Within DFT-HSE06, the (Vac$_{Ge}$–Sb$_{Ge}$) defect complex in rutile GeO$_{2}$ (charge -2, spin 1/2, about C1 symmetry, nucleus: Sb with 6 O at 1.86 to 2.04 Å, part of the defect, 4.44 Å from the atom with the most spin) (remark: the isotropic part lacks core polarization) is found to have an isotropic ¹²¹Sb hyperfine coupling constant of -3.49 MHz and an axial component (A∥ − A$_{iso}$)/2 of the antimony-121 hyperfine tensor of 0.19 MHz.

Within LC-ωPBE + transition-state theory with a kT/h prefactor, an O vacancy near the interface of SiO$_{2}$ on 4H-SiC, polar (0001)/(000-1) faces (3.1 Å into the amorphous SiO2 from interface 1, the Si face, (0001), of 4H-SiC against SiO2, total charge 0, reaction: Si-Si + a free H atom → Si• + H-Si, or a bridge of H) (remark: one path at one site in one model; not checked against measurements) is found to have a decadic logarithm of the ZPVE-corrected rate constant of the reverse reaction in s⁻¹ at 125 °C of -15.8 and a decadic logarithm of the ZPVE-corrected rate constant of the reverse reaction in s⁻¹ at 400 °C of -3.8.